Crystal & Symmetry & System & Functional & Remark & Result \\
\hline
Na$_{2}$ScSbSe$_{2}$S$_{2}$ & #10 & - & DFT (LDA) & doubtful: it includes the strain energy of another functional's geometry & formation energy -1.30 eV/atom \\
KC$_{2}$N$_{2}$I & #12 & uniaxially strained by -1% along [010] & DFT-r2SCAN & - & longest distance from K to its first shell of neighbours 2.903 Å \\
Ni3Ga & I4/mmm & +1.5% uniaxial strain along [110] & SOGGA11 & - & mean Fermi velocity 1.564 10⁵ m/s; energy relative to the unstrained cell 0.631 meV/atom; uniaxial stress, positive in tension 1.603 GPa \\
Ti6Sc2N & P-3m1 & - & DFT-HSE06 & without LO-TO splitting & highest zone-center phonon frequency 583 cm-1 \\